{"compound": "Th2Pd2Se", "space_group": "I4/mmm", "method": "PBE", "net moment [μB per atom]": 0.00}
{"compound": "Os2Ir3PtBe3", "space_group": "I4mm", "method": "r²SCAN", "net moment [μB per atom]": 0.00}
{"compound": "CsYMo2O8", "space_group": "P-3m1", "method": "r²SCAN", "net moment [μB per atom]": 0.00}
{"compound": "Na3PO2S2 (sodium dithiophosphate)", "space_group": "Cm", "method": "r2SCAN+rVV10", "net moment [μB per atom]": 0.00}
{"compound": "Tl2Ag2SiS4", "space_group": "Ibam", "method": "r²SCAN", "net moment [μB per atom]": 0.00}
{"compound": "CaIn4Sn3", "space_group": "P4/mmm", "method": "PBE", "net moment [μB per atom]": 0.00}
{"compound": "Ca2ZnSn3", "space_group": "P63/mmc", "method": "r²SCAN", "net moment [μB per atom]": 0.00}
{"compound": "KSn3SbTe5", "space_group": "R3m", "method": "r²SCAN", "net moment [μB per atom]": 0.00}
{"compound": "ReO2 (rhenium dioxide)", "space_group": "C2/c", "method": "r²SCAN", "net moment [μB per atom]": 0.00}
{"compound": "BeTe", "space_group": "F-43m", "method": "r²SCAN", "net moment [μB per atom]": 0.00}
{"compound": "PON (phosphorus oxynitride)", "space_group": "P-62c", "method": "PBEsol", "net moment [μB per atom]": 0.00}
{"compound": "Zr2N2Po", "space_group": "P63/mmc", "method": "r2SCAN+rVV10", "net moment [μB per atom]": 0.00}
{"compound": "α-Ta3Ge", "method": "r2SCAN+rVV10", "net moment [μB per atom]": 0.00}
{"compound": "Na2CdCl4", "space_group": "Pbam", "method": "r2SCAN+rVV10", "net moment [μB per atom]": 0.00}
{"compound": "MgCuGa5", "space_group": "P4/mmm", "method": "r²SCAN", "net moment [μB per atom]": 0.00}
{"compound": "YCuSi", "space_group": "P63/mmc", "method": "r²SCAN", "net moment [μB per atom]": 0.00}
{"compound": "Cs2Te2Br", "space_group": "I4/mmm", "method": "PBEsol", "net moment [μB per atom]": 0.00}
{"compound": "KSn2H", "space_group": "P3m1", "method": "r²SCAN", "net moment [μB per atom]": 0.00}
{"compound": "Pa3Ir3Sb4", "space_group": "I-43d", "method": "r²SCAN", "net moment [μB per atom]": 0.00}
{"compound": "In5Sn3", "space_group": "Cmcm", "method": "r²SCAN", "net moment [μB per atom]": 0.00}
{"compound": "Pd5TlSe", "space_group": "P4/mmm", "method": "r2SCAN+rVV10", "net moment [μB per atom]": 0.00}
{"compound": "Sr2Zr(CN2)4", "space_group": "Pmna", "method": "r²SCAN", "net moment [μB per atom]": 0.00}
{"compound": "Ge2As2Se5", "space_group": "P-3m1", "method": "optB86b-vdW", "net moment [μB per atom]": 0.00}
{"compound": "Pd2AlI2", "space_group": "R-3m", "method": "rev-vdW-DF2", "net moment [μB per atom]": 0.00}